Computed values

With CHGNet 0.3.0 (machine-learned potential), we obtain for AgCO$_3$ (R$\bar{3}$c) ((0001)-plane biaxial strain: +3%, cell clamped out of plane) an energy relative to the unstrained cell of 8.746 meV/atom and a mean in-plane stress, positive in tension of 3.677 GPa.
With DFT-PBEsol, we obtain for Zn3NbAu4 (P4/mmm) an elastic constant C33 of 178.8 GPa, an elastic constant C44 of 73.56 GPa, a Poisson's ratio (Hill average) of 0.374, a longitudinal speed of sound in a polycrystal of 3.880 km/s, a transverse speed of sound in a polycrystal of 1.741 km/s and an elastic Debye temperature of 233.3 K.
With DFT-PBEsol, we obtain for Pt2Ge2SSe3 (I4/mmm) (at 4 GPa) a reflectance at 589 nm of 68.15 %, a refractive index at 589 nm of 2.721, an extinction coefficient at 589 nm of 4.509, a refractive index at 193 nm of 1.117 and an extinction coefficient at 193 nm of 1.833.
With DFT (r2SCAN), we obtain for VMo$_2$C$_2$ (R$\bar{3}$m) a density of states within about 0.2 eV of the Fermi level of 0.526 states/eV per atom.